Calculated properties

With r2SCAN, we obtain for the (110) orthorhombic erbium monosilicide surface (space group Pnma, #62) a surface energy of 1.35 J/m2.
Calculations on the (211) surface of Nb4Ga2C (space group F-43m) with r2SCAN yield a surface energy of 2.34 J/m2.
With r2SCAN, we obtain for the (023) orthorhombic Ac3Cu surface (space group Cmcm, #63) (remark: perhaps lowered by a distortion) a surface energy of 0.67 J/m2.
Calculations on the (111) face-centered cubic strontium surface with r2SCAN yield a surface energy of 0.38 J/m2.